Mg3Zn4S5Se2 (R3m), +2.4% shear strain between [0001] and [11-20] / hybrid DFT (HSE06) / theoretical band-gap energy 2.94 eV
Al₄Co (#139) / hybrid DFT (HSE06) / theoretical band-gap energy 0.00 eV